r2SCAN on HSE06 geometries predicts that the complex formed by substitutional nitrogen on the carbon site and a carbon-on-silicon antisite defect (NC–CSi) in β-SiC (3C polytype, charge 0, spin 1/2, about C3v symmetry, nucleus: N with 3 Si at 1.77 Å, part of the defect, 2.72 Å from the atom with the most spin) has an e²Qq/h (¹⁴N) of -2.46 MHz and an atomic spin population (Voronoi partitioning) of 0.015 electrons.

r2SCAN on HSE06 geometries gives a boron-on-nitrogen antisite defect (BN) in c-BN (charge +3, spin 1/2, about C1 symmetry, nucleus: N with 4 B at 1.48 to 1.58 Å, 2.69 Å from the atom with the most spin) (remark: this charge is never the stable one) an e²Qq/h (¹⁴N) of 0.29 MHz and an atomic spin population (Voronoi partitioning) of 0.032 electrons.